chalcopyrite lithium aluminum telluride; HSE06; computed band gap 3.09 eV
(1 1 0)-oriented Cu₂MgO₃ surface (Pmmn, no. 59); r²SCAN; H₂O adsorption energy ΔE_ads in the molecular state from r2SCAN -1.02 eV
Mg₆HfO₈ (Fm3̄m, no. 225); DD-r2SCANH with spin-orbit coupling; DD-r2SCANH minimum direct gap minus fundamental gap 0.01 eV
stannite-type copper cadmium tin selenide; r²SCAN; formation energy from the elements -0.45 eV atom⁻¹
ScHf₃N₄ (Pm3̄m, no. 221), interstitial oxygen (Oᵢ); r²SCAN (remark: sensitive to the k-mesh); binding energy for single-O insertion 0.80 eV
Y₂Mo₃Ge₄ (Pnma, no. 62); r²SCAN; formation energy from the elements -0.57 eV atom⁻¹
Ca₂Cu₂Ag (Cmmm, no. 65), neutral copper-site vacancy (VCu); r²SCAN; ΔM_tot per vacancy 0.00 μB
Nd₄MgIr (F4̄3m, no. 216); PBEsol; modulus of elasticity in shear 25 GPa; Young's modulus 65 GPa
Mg₂CdTe₃ (Cc, no. 9); derived from HSE06, and from the study of doping limits (r2SCAN+rVV10, against HSE06's band edges); Fermi energy range ΔEF between the two doping limits 2.31 eV
Sr2PbV2O8 (R3m); r2SCAN+U; mass per unit volume 5.49 g/cm³; formation energy with respect to competing phases 4 meV atom⁻¹
(1 0 1̄)-oriented Tb₂NiMnO₆ surface (P2₁/c, no. 14); r2SCAN+U; surface formation energy 1.70 J/m^2
La₂Mn₆Rh₇TiO₂₄ (P1, no. 1); HSE06; mass per unit volume 6.93 g/cm³; formation energy with respect to competing phases 26 meV atom⁻¹
SrCa3Pt (Cmmm), (130) surface; r²SCAN; surface formation energy 0.50 J/m^2
(0 0 1)-oriented Mn₂Ni surface (Pnma, no. 62); r²SCAN; surface formation energy 2.01 J/m^2
cadmium metagermanate (C2/c, no. 15); TASK; computed offset of the lowest direct gap above the band gap from the TASK meta-GGA 0.13 eV
CuNiMnO4 (P4322), (211) surface; r2SCAN+U; surface formation energy 1.41 J/m^2
Ca₁₆Zr₁₅RuO₄₈ (P1̄, no. 2); r2SCAN0; formation energy from the elements -3.55 eV atom⁻¹
anti-CdI2-type tantalum hemicarbide; RPBE; Ead of H using RPBE -1.11 eV
Bi2SiO5 (Cmc21); HSE06; net magnetization 0.00 μ_B/atom
Li8Hg (I4/mmm), (101) surface; r²SCAN; surface formation energy 0.55 J/m^2
LaZrN₂ (R3̄m, no. 166); r²SCAN; modulus of elasticity in shear 118 GPa; Young's modulus 292 GPa
arsenopyrite (iron sulfarsenide); r2SCANh; computed band gap 1.38 eV [experimental value: band gap = 0.78 eV]
strontium orthoarsenate (R3̄m, no. 166); r²SCAN; net magnetization 0.00 μ_B/atom
(1 0 0)-oriented SrLaInO₄ surface (Pca2₁, no. 29); G0W0 from r2SCAN, with the vacuum from r2SCAN (remark: about 1.4 eV more on a face of like energy); electron affinity χ of the lowest-energy surface from G_0W_0 0.60 eV; E_vac − E_VBM (G0W0, lowest-energy surface) 5.41 eV
(011̄2)-oriented Sc₈Ti₉TaB₃₆ surface (R3̄m, no. 166); r²SCAN; workfunction 4.06 eV
Ti₂NbPd (Fm3̄m, no. 225); r2SCAN+rVV10; modulus of elasticity in shear 57 GPa; Young's modulus 153 GPa
full-Heusler Ni₂TiSn; PBEsol; incompressibility 175 GPa
CoAuTe4 (P2/m); r²SCAN; incompressibility 36 GPa
RaAg₂GeS₄ (I4̄2m, no. 121); r²SCAN; minimum surface energy among terminations of the (001) plane 0.341 J/m^2
Sc36Ru24Zn12C (Fmmm), no spin; r²SCAN; mass per unit volume 6.47 g/cm³; cohesive energy 4.96 eV atom⁻¹; N(EF) 0.604 per eV per atom
Zr₄BeN₂ (Cmcm, no. 63); HSE06; computed band gap 0.00 eV
ZrNi4As2 (P42/mnm); r²SCAN; modulus of elasticity in shear 72 GPa; Young's modulus 192 GPa